First-principles data

r2SCAN gives Al2MnSi in P63/mmc, No. 194 a formation energy of -0.18 eV per atom.

r2SCAN gives a (110)-oriented surface of Ga3MnMg2 in Cmcm, No. 63 a surface energy of 0.83 J/m².